Simulation summary

Compound	Symmetry	Theory	Electron effective mass [m₀]
h-LuMnO3	P6_3cm, hexagonal	r2SCAN+U	1.10
Lu2Mo3O12	C2/c, monoclinic	r2SCAN	3.70
Li2SnBr4	C2/m, monoclinic	r2SCAN+rVV10	0.43
CaCu(SeO3)2	C2/c, monoclinic	r2SCAN	38.00
C4H10N8NiS2	C2/c	r2SCAN+rVV10	5.90
Cs2NaVSe4	P2_1/m, monoclinic	r2SCAN+rVV10	3.70
RbTl3I4	Cmmm, orthorhombic	r2SCAN+rVV10	0.35
K2Co2PdSe4	Fmmm, orthorhombic	r2SCAN	0.85
Ba2VO(PO4)2	C2/c	r2SCAN+U	44.00
Ba3Ce2O6	C2/m, monoclinic	r2SCAN+U	2.00
TlSnCl3	Cmcm, orthorhombic	r2SCAN+rVV10	0.50
Rb2KRhF6	Fm-3m	r2SCAN	3.70